Calculated properties

With HSE06 on r2SCAN+rVV10 geometries, we obtain for a polar o-phase (Pca21) Hf0.5Zr0.5O2 (011) film with 8 layers of metal ions and vacuum on both sides (c-axis polarization, plane-by-plane Hf/Zr alternation, top and bottom each with 1 NH in place of O per 37 Å² cell) (remark: not checked against measurements; it may have no barrier to the lower form; sensitive to the arrangement of H; only metastable; the k-mesh can miss a band edge) an ionisation energy of the positively polarised face of 5.61 eV, an E_vac − E_VBM at the negative polar surface of 6.82 eV, an electron affinity (positive polarization face) of 1.47 eV, an electron affinity E_vac − E_C on the side with negative bound polarization charge of 2.68 eV and a calculated VBM–CBM gap (counting any surface states) of 4.14 eV.